Calculated properties

DFT (LDA) run on SrCuO2 [Cmcm], -3.6% uniaxial strain along [001] finished: density of states within about 0.2 eV of the Fermi level = 0.177 states/eV per atom
DFT-PBEsol run on Ca2ScBiO6 [Fm-3m] finished: formation energy = -2.32 eV/atom
r2SCAN+D3(BJ) run on NaAg2PCl6 [R3] (remark: doubtful) finished: density = 2.845 g/cm³, lattice constant a = 7.108 Å, lattice constant c = 19.30 Å
DFT-PBEsol run on BeZn4S3Se2 [I-4m2] finished: lowest optical phonon at the zone centre (negative if imaginary) = 62.25 cm⁻¹
OFR2 run on A15 Nb3Si [Pm-3n], -1.5% biaxial strain in the (001) plane (remark: doubtful) finished: energy relative to the unstrained cell = 7.763 meV/atom
DFT (LDA) run on Ge3Se4 [C2/m] finished: density of states within about 0.2 eV of the Fermi level = 0.373 states/eV per atom
MS-B86bl run on Ni5Au3 [Cmmm] (remark: doubtful: it includes the strain energy of another functional's geometry) finished: formation energy = 0.09 eV/atom
DFT-PBEsol run on Mn2STe [I-42d] (remark: not the ground state) finished: elastic constant C13 = 27.25 GPa, elastic constant C33 = 43.47 GPa, elastic constant C44 = 17.34 GPa, largest spin moment on one atom = 4.155 μB, Poisson's ratio (Hill average) = 0.329, longitudinal speed of sound in a polycrystal = 3.260 km/s
HSE06+D3(BJ) run on Hf3SnS7Se [P3m1] finished: volume = 21.4 Å³/atom
DFT-PBEsol run on Ti2Pd2GaSb [Ama2], at 5 GPa (remark: doubtful) finished: electron effective mass = 1.01 m_e
DFT (r2SCAN) run on MnAu2Sn [Fm-3m] finished: density = 12.62 g/cm³, mean distance to the nearest neighbour = 2.895 Å, lattice constant a = 6.685 Å, mean distance from the Au site to its 8 nearest neighbours = 2.895 Å
DFT-PBEsol run on RuCo2NiGe2 [P3m1], at the lattice parameters of RuCo2NiSi2 finished: magnetic moment = 0.13 μB/atom